ordered BaTe0.5S0.5 (space group #194), at 600 K / r²SCAN+rVV10 / lattice contribution to the thermal conductivity 1.3 W m⁻¹ K⁻¹ / lattice thermal conductivity κ_l in the absence of isotopic disorder 1.3 W m⁻¹ K⁻¹ / lattice thermal conductivity at a crystallite size of 100 nm 1.0 W m⁻¹ K⁻¹ / lattice thermal diffusivity α_L 1.2 mm²/s / heat capacity at constant volume (C_v) 1.09 MJ/(m³ K) / heat-capacity-weighted anharmonic linewidth-to-frequency ratio in percent 4.7
InGaAl2O6 (space group #15), at 600 K / DFT (r2SCAN) / lattice contribution to the thermal conductivity 3.3 W m⁻¹ K⁻¹ / lattice thermal conductivity κ_l in the absence of isotopic disorder 3.3 W m⁻¹ K⁻¹ / lattice thermal conductivity at a crystallite size of 100 nm 2.7 W m⁻¹ K⁻¹ / lattice thermal diffusivity α_L 1.0 mm²/s / heat capacity at constant volume (C_v) 3.22 MJ/(m³ K) / heat-capacity-weighted anharmonic linewidth-to-frequency ratio in percent 5.0
KCuPO4 (space group Cmce), at 600 K / DFT (r2SCAN) / lattice contribution to the thermal conductivity 1.2 W m⁻¹ K⁻¹ / lattice thermal conductivity κ_l in the absence of isotopic disorder 1.2 W m⁻¹ K⁻¹ / lattice thermal conductivity at a crystallite size of 100 nm 1.1 W m⁻¹ K⁻¹ / lattice thermal diffusivity α_L 0.48 mm²/s / heat capacity at constant volume (C_v) 2.53 MJ/(m³ K) / heat-capacity-weighted anharmonic linewidth-to-frequency ratio in percent 7.8
LaAsP4 (space group P21/m), at 300 K / DFT (r2SCAN) / lattice thermal conductivity along the a axis 3.0 W m⁻¹ K⁻¹ / κ_lat (b axis) 5.5 W m⁻¹ K⁻¹ / lattice thermal conductivity along the c axis 4.5 W m⁻¹ K⁻¹
chalcopyrite zinc tin phosphide (space group #122), at 600 K / DFT (r2SCAN) / lattice contribution to the thermal conductivity 16 W m⁻¹ K⁻¹ / lattice thermal conductivity κ_l in the absence of isotopic disorder 17 W m⁻¹ K⁻¹ / lattice thermal conductivity at a crystallite size of 100 nm 6.9 W m⁻¹ K⁻¹ / lattice thermal diffusivity α_L 9.3 mm²/s / heat capacity at constant volume (C_v) 1.78 MJ/(m³ K) / heat-capacity-weighted anharmonic linewidth-to-frequency ratio in percent 0.99
Ca2Sb (space group I4/mmm), at 300 K / r²SCAN+rVV10 / lattice thermal conductivity along the a axis 4.2 W m⁻¹ K⁻¹ / κ_lat (b axis) 4.2 W m⁻¹ K⁻¹ / lattice thermal conductivity along the c axis 3.1 W m⁻¹ K⁻¹
MnBr2 (space group P-3m1), at 300 K / r²SCAN+U+rVV10 / lattice thermal conductivity along the a axis 3.8 W m⁻¹ K⁻¹ / κ_lat (b axis) 3.8 W m⁻¹ K⁻¹ / lattice thermal conductivity along the c axis 0.71 W m⁻¹ K⁻¹
LiLaS2 (space group #14), at 300 K / DFT (r2SCAN) / lattice thermal conductivity along the a axis 1.8 W m⁻¹ K⁻¹ / κ_lat (b axis) 1.7 W m⁻¹ K⁻¹ / lattice thermal conductivity along the c axis 1.4 W m⁻¹ K⁻¹